Task: estimate the GGA-PBEsol result for Fe3Co2 [Fmmm, orthorhombic] (+2.25% biaxial strain in the (001) plane).
Answer: lattice constant a 2.846 Å, lattice constant b 4.034 Å, lattice constant c 19.44 Å, density 8.492 g/cm³, mean distance to the nearest neighbour 2.401 Å and shortest distance from Co to its first shell of neighbours 2.395 Å

Task: estimate the GGA-PBE result for Mo4Co3 [R3, rhombohedral] (at 10 GPa).
Answer: lattice constant a 6.962 Å, lattice constant c 6.520 Å, density 10.20 g/cm³, mean distance to the nearest neighbour 2.514 Å and mean distance from the Mo site to its 12 nearest neighbours 2.662 Å

Q: What does GGA-PBE give for rutile germanium dioxide [P42/mnm, tetragonal] (+2.25% biaxial strain in the (110) plane)?
A: The lattice constant a is 4.526 Å, the lattice constant c is 2.971 Å, the density is 5.712 g/cm³, the mean distance to the nearest neighbour is 1.927 Å, the shortest distance from O to its first shell of neighbours is 1.917 Å and the longest distance from O to its first shell of neighbours is 2.002 Å.
Experimentally, unstrained GeO2 (tetragonal, P42/mnm) has a = 4.396, c = 2.863 Å. Experimentally, unstrained GeO2 (α, tetragonal, P42/mnm) has a density of 6.239 g/cm³ (293 K).

Q: What does GGA-PBEsol give for Y2ScInN4 [R3m]?
A: The lattice constant a is 3.351 Å, the lattice constant c is 32.22 Å, the density is 6.257 g/cm³ and the mean distance to the nearest neighbour is 2.333 Å.

Q: What does GGA-PBEsol give for In6AlP4As3 [R3m, rhombohedral] (+0.5% uniaxial strain along [0001])?
A: The lattice constant a is 4.172 Å, the lattice constant c is 72.10 Å, the density is 4.879 g/cm³, the mean distance to the nearest neighbour is 2.533 Å, the shortest distance from Al to its first shell of neighbours is 2.366 Å and the longest distance from Al to its first shell of neighbours is 2.496 Å.

Task: estimate the GGA-PBEsol result for Sn2GeSeTe2 [P3m1].
Answer: lattice constant a 4.264 Å, lattice constant c 10.63 Å, density 6.392 g/cm³, mean distance to the nearest neighbour 2.930 Å, shortest distance from Te to its first shell of neighbours 2.884 Å and longest distance from Te to its first shell of neighbours 3.230 Å

Task: estimate the GGA-PBEsol result for Pd5GaAs [P4/mmm, tetragonal] (-1% uniaxial strain along [110]).
Answer: lattice constant a 3.916 Å, lattice constant c 6.869 Å, density 10.67 g/cm³, mean distance to the nearest neighbour 2.553 Å, shortest distance from Ga to its first shell of neighbours 2.739 Å and longest distance from Ga to its first shell of neighbours 2.785 Å
Experiment gives unstrained Pd5GaAs (tetragonal, P4/mmm) a = 3.949, c = 6.876 Å.

Q: What does GGA-PBEsol give for Hf4Zr3N7 [R-3m] (+1% uniaxial strain along [0001])?
A: The lattice constant a is 3.185 Å, the lattice constant c is 55.38 Å, the density is 11.12 g/cm³, the mean distance to the nearest neighbour is 2.245 Å, the shortest distance from Hf to its first shell of neighbours is 2.223 Å and the longest distance from Hf to its first shell of neighbours is 2.262 Å.

Q: What does r²SCAN give for CoPt2Si6 [Immm, orthorhombic] (at 2.5 GPa)?
A: The lattice constant a is 3.875 Å, the lattice constant b is 5.714 Å, the lattice constant c is 11.77 Å, the density is 7.874 g/cm³, the mean distance to the nearest neighbour is 2.333 Å and the mean distance from the Pt site to its 8 nearest neighbours is 2.476 Å.

Q: What does GGA-PBEsol give for Sn4SeTe3 [P4/mmm, tetragonal] (-3% biaxial strain in the (001) plane)?
A: The lattice constant a is 4.255 Å, the lattice constant c is 12.46 Å, the density is 6.893 g/cm³, the mean distance to the nearest neighbour is 3.003 Å, the shortest distance from Te to its first shell of neighbours is 3.009 Å and the longest distance from Te to its first shell of neighbours is 3.240 Å.

Task: estimate the r²SCAN result for PtPdGeSi [P21/m] (+1% biaxial strain in the (100) plane).
Answer: lattice constant a 5.610 Å, lattice constant b 3.642 Å, lattice constant c 6.203 Å, density 10.54 g/cm³, mean distance to the nearest neighbour 2.452 Å and shortest distance from Si to its first shell of neighbours 2.405 Å

Task: estimate the PBE+U result for LuAgMnO4 [Pbcm, orthorhombic].
Answer: lattice constant a 12.12 Å, lattice constant b 5.558 Å and lattice constant c 5.410 Å

Task: estimate the rev-vdW-DF2 result for SnGeSb4Te8 [C2/m, monoclinic] (-1% biaxial strain in the (100) plane).
Answer: lattice constant a 27.83 Å, lattice constant b 4.286 Å, lattice constant c 7.442 Å, density 6.385 g/cm³, mean distance to the nearest neighbour 3.022 Å and shortest distance from Sb to its first shell of neighbours 3.011 Å

Task: estimate the rVV10 result for 2H-WTe2 [P63/mmc] (+1.5% uniaxial strain along [1-100]).
Answer: lattice constant a 3.635 Å, lattice constant c 14.21 Å, density 9.046 g/cm³, mean distance to the nearest neighbour 2.769 Å, shortest distance from Te to its first shell of neighbours 2.769 Å and longest distance from Te to its first shell of neighbours 2.780 Å
When unstrained WTe2 (orthorhombic, Pmn21) is measured, the density is 9.43 g/cm³ (298 K).

Q: What does GGA-PBEsol give for Cd2SSe [P4/mmm] (+0.8% uniaxial strain along [001])?
A: The lattice constant a is 3.896 Å, the lattice constant c is 5.577 Å, the density is 6.588 g/cm³, the mean distance to the nearest neighbour is 2.755 Å, the shortest distance from Se to its first shell of neighbours is 2.755 Å and the longest distance from Se to its first shell of neighbours is 2.789 Å.

Task: estimate the GGA-PBEsol result for MgAl4ZrN6 [Cm, monoclinic].
Answer: lattice constant a 5.632 Å, lattice constant b 9.784 Å, lattice constant c 5.003 Å, density 3.704 g/cm³, mean distance to the nearest neighbour 1.913 Å and β of the conventional cell 90.07 °